DFT results

C18H28Br2O2 in P-1 / r2SCAN+rVV10 / electron effective mass at 9° from the c axis 3.2 m_e / CB effective mass me* at 16° from the a* direction 13 m_e
YCuSnSe3 in P2_1/m / r2SCAN meta-GGA / effective electron mass in the b direction 0.34 m_e / conduction-band effective mass at 13° from the a axis 0.68 m_e / electron effective mass at 13° from the normal to the ab plane 1.2 m_e
Na2Al2As3 in P2_1/c / r2SCAN meta-GGA / effective electron mass in the b direction 0.23 m_e / conduction-band effective mass at 4° from the a axis 0.70 m_e / electron effective mass at 4° from the normal to the ab plane 1.8 m_e
Rb2Li2USe4 in C2/m / r2SCAN+rVV10 / conduction-band effective mass at 3° from the a axis 3.4 m_e / effective electron mass in the b direction 24 m_e / electron effective mass at 3° from the normal to the ab plane 28 m_e
NaCaBiBr6 in P-31c / r2SCAN+rVV10 / conduction-band effective mass parallel to the ab plane 1.9 m_e / me* along c 6.1 m_e
FeZr2S4 in Cm / r2SCAN meta-GGA / electron effective mass at 10° from the normal to the ab plane 1.3 m_e / effective electron mass in the b direction 1.4 m_e / conduction-band effective mass at 10° from the a axis 1.9 m_e
C3H11NO7P2Zn in P-1 / r2SCAN+rVV10 / electron effective mass at 10° from [1−10] 0.61 m_e / electron effective mass at 25° from [10−1] 0.75 m_e / electron effective mass at 13° from [011] 0.78 m_e
CsTl2Sb2Cl9 in P-3m1 / r2SCAN+rVV10 / conduction-band effective mass parallel to the ab plane 0.93 m_e / me* along c 0.55 m_e
Sc2Se2S in Immm / r2SCAN meta-GGA / electron effective mass me* along the a direction 0.28 m_e / me* along c 0.51 m_e / effective electron mass in the b direction 2.0 m_e
CrThO4(IO3)2 in P212121 / r2SCAN meta-GGA / effective electron mass in the b direction 5.9 m_e / electron effective mass me* along the a direction 28 m_e / me* along c 35 m_e
RbKNaAs in P-3m1 / r2SCAN+rVV10 / conduction-band effective mass parallel to the ab plane 0.15 m_e / me* along c 0.18 m_e
BaCa3Se4 in P6_3/mmc / r2SCAN+rVV10 / conduction-band effective mass parallel to the ab plane 0.60 m_e / me* along c 0.47 m_e